First-principles data

When ZrTiO4 [Pmn21, #31] ((010) biaxial strain, ε = +0.8%) is calculated with rigid-ion Morse (force field), the energy relative to the unstrained structure is 1.278 meV per atom and the mean in-plane stress σ∥ (positive = tensile) is 1.299 GPa.

When a nanosheet of W3S4Se2 (under an in-plane biaxial strain of +4.5%) is calculated with GFN1-xTB (tight binding), the energy relative to the unstrained structure is 46.88 meV per atom and the average in-plane stress (tensile positive) is 5.085 N/m.

When WMoS2Se2 [P3m1] (+3% biaxial strain in the (0001) plane) is calculated with CHGNet 0.3.0+D3(BJ) (machine-learned potential), the energy relative to the unstrained structure is 20.63 meV per atom and the mean in-plane stress σ∥ (positive = tensile) is 5.675 GPa.

We ran DFT-PBE on CdZnSSe [P3m1, #156] ((0001) biaxial strain, ε = +1.2%) and found that its energy relative to the unstrained structure is 1.831 meV per atom and its mean in-plane stress σ∥ (positive = tensile) is 1.152 GPa.